Simulation summary

[r²SCAN] (100) MnGe2Se4 surface (Pnma, no. 62): specific surface energy = 0.09 J/m2
[r²SCAN] (100) SnHgRb2S4 surface (C2, no. 5): specific surface energy = 0.21 J/m2
[r²SCAN] (210) CoZrAs surface (Pnma, no. 62): specific surface energy = 1.51 J/m2
[r²SCAN] (110) Sc3BO6 surface (Cmc21, no. 36): specific surface energy = 1.40 J/m2
[r²SCAN] (101) AlCo6Si surface (P4/mmm, no. 123): specific surface energy = 2.54 J/m2
[r²SCAN+rVV10] (11-20) AlCdSbSe surface (R3m, no. 160): specific surface energy = 0.58 J/m2
[r²SCAN+rVV10] NbBrCl4 (P-1), (010) surface: specific surface energy = 0.13 J/m2
[GGA-PBEsol] (3-21) Sr3CuZr4As8O32 surface (P1, no. 1) (remark: perhaps lowered by a distortion): specific surface energy = 0.53 J/m2
[r²SCAN] (11-22) C40 TaSi2 surface (P6222, no. 180): specific surface energy = 2.29 J/m2
[r²SCAN] (100) PtS surface (P42/mmc, no. 131): specific surface energy = 1.10 J/m2
[r²SCAN+rVV10] (100) IrNiSb6 surface (C2/m, no. 12), NSP calculation: specific surface energy = 0.87 J/m2
[r²SCAN+rVV10] Hf3SiO (Cmcm), (130) surface: specific surface energy = 1.85 J/m2
[r²SCAN] (112) MgSr4Ba11O16 surface (I4/mmm, no. 139): specific surface energy = 0.70 J/m2
[r²SCAN] (110) In2MgGeN4 surface (Pc, no. 7) (remark: may be polar): specific surface energy = 1.64 J/m2
[r²SCAN+rVV10] (111) CdAs2 surface (Pna21, no. 33) (remark: may be polar): specific surface energy = 0.65 J/m2
[r²SCAN+rVV10] (10-1) GaNa6As3 surface (P-1, no. 2): specific surface energy = 0.53 J/m2